Computed values

r²SCAN gives vacancy-mediated migration of titanium in Ta2AlC (space group P63/mmc) (starting from Ti on Al's site and a vacancy of Al, whose lowest pair has Ti moved to Ta's site) a magnetic moment of Ti in the lowest-energy state of 0 μ_B, a relaxation volume in the lowest-energy state of 2.3 Å3 and a shortest Ti–C interatomic distance in the most stable configuration of 2.12 Å.